Simulation summary

formula, space group, case, method, mean QTAIM charge q(Al) of 2 atoms 2.6 Å from the centre of the defect [e], Bader charge on a single Al atom at 2.8 Å from the defect centre [e], Bader charge on a single O atom at 3.1 Å from the defect centre [e], Bader charge on a single O atom at 3.2 Å from the defect centre [e], Bader charge on a single O atom at 3.3 Å from the defect centre [e], mean QTAIM charge q(O) of 2 atoms 3.6 Å from the centre of the defect [e]
α-Al2O3, R-3c, "Cl_O-C_O, in the q = +1 charge state", DFT-r2SCAN, 2.50, 2.49, -1.68, -1.67, -1.68, -1.67